HSE06+D3(BJ) run on ZrPt2S3Se3 (P3m1), As_Se (site 2 of 3), 1 of 12 replaced (remark: doubtful: it includes the strain energy of another functional's geometry) finished: substitutional energy = 0.5 eV
r2SCAN+D3(BJ)-ATM run on RbCuO2 (C2/c), Ba substituting for Rb, 1 in 8 finished: substitutional energy = -2.6 eV
MACE-MPA-0 (machine-learned potential) run on Cu₂O₂Sr (I4₁/amd), boron at the copper position, 1 in 12 finished: substitutional energy = -0.5 eV
MS0 run on MgZr4Se8 (C2/m), S_Se (site 1 of 3), 1 of 16 replaced (remark: doubtful: it includes the strain energy of another functional's geometry) finished: substitutional energy = -0.4 eV
SevenNet-0 (machine-learned potential) run on VMo3 (Fm-3m), Ti_V, 1 of 8 replaced finished: substitutional energy = -0.2 eV
SG4 run on Ta8V (I4/mmm), Hf substituting for Ta (14-fold site), 1 in 24 (remark: doubtful: it includes the strain energy of another functional's geometry) finished: substitutional energy = 0.3 eV
PBEsol run on HfGe4SiN8 (R3m), P_N (next to 1 Si), 1 of 32 replaced finished: substitutional energy = 3.3 eV
PET-MAD-S 1.6 (machine-learned potential) run on Ca2In3 (Fdd2), Pb_In (site 1 of 2), 1 of 18 replaced finished: substitutional energy = 0.0 eV
HSE06 run on IrBi3O7 (Cmcm), S_Bi (4-fold site), 1 of 12 replaced (remark: doubtful: it includes the strain energy of another functional's geometry) finished: substitutional energy = 4.4 eV
PET-OMat-S (machine-learned potential) run on C40 moly disilicide, Mg_Si, 1 of 18 replaced finished: substitutional energy = 0.7 eV
rVV10 run on α-bismuth triselenide, Be_Bi, 1 of 14 replaced finished: substitutional energy = 0.8 eV
optB88-vdW run on L21 HfAu2In, Cd_In, 1 of 8 replaced (remark: doubtful: it includes the strain energy of another functional's geometry) finished: substitutional energy = -0.3 eV
PBEsol run on Rb3NaW2O8 (P-3m1), Ta_W, 1 of 6 replaced (remark: doubtful: two programs disagree under PBEsol) finished: substitutional energy = 1.4 eV
r2SCAN run on Rb2VMnF6 (Fm-3m), Zr_V, 1 of 4 replaced (remark: doubtful: two programs disagree under PBEsol) finished: substitutional energy = 1.5 eV
r2SCAN run on In3GaAs4 (P-4m2), Zn_In (site 3 of 3), 1 of 12 replaced finished: substitutional energy = 0.7 eV
r2SCAN run on CoPtCu2 (P4mm), Al substituting for Pt, 1 in 8 finished: substitutional energy = -1.2 eV
PBEsol run on YRu3AlSn (P-6m2), Cd substituting for Al, 1 in 6 finished: substitutional energy = 2.0 eV
HSE06 run on Ba3MgY3Se8 (R-3m), P_Se (6-fold site), 1 of 16 replaced finished: substitutional energy = 0.7 eV
r2SCAN run on B-vanadia, Bi_V, 1 of 8 replaced finished: substitutional energy = 6.2 eV
r2SCAN run on TaWGe (P31m), Nb_Ta, 1 of 9 replaced finished: substitutional energy = -0.2 eV
optPBE-vdW run on Pt2B (P63/mmc), Sb substituting for Pt, 1 in 16 (remark: doubtful: it includes the strain energy of another functional's geometry) finished: substitutional energy = 0.8 eV
HSE06 run on Fr2ZnF4 (I4/mmm), Cl_F (next to 1 Zn), 1 of 20 replaced (remark: doubtful: it includes the strain energy of another functional's geometry) finished: substitutional energy = 2.0 eV
PET-OMAD-S (machine-learned potential) run on Ga3AlAs2Sb2 (Pm), Zn substituting for Ga (site 3 of 3), 1 in 12 finished: substitutional energy = 0.5 eV
BEEF-vdW run on Pb2SeTe (Pm), Br_Te (site 2 of 3), 1 of 6 replaced (remark: doubtful: it includes the strain energy of another functional's geometry) finished: substitutional energy = -0.7 eV